First-principles data

We ran DFT (r2SCAN) on Mg3Rh2H12 [R3] and found that its computed volume deformation potential aV of the bandgap is 4.71 eV, its bandgap shift per unit pressure is -104.8 meV per GPa and its computed direct-gap volume deformation potential aV is 4.54 eV.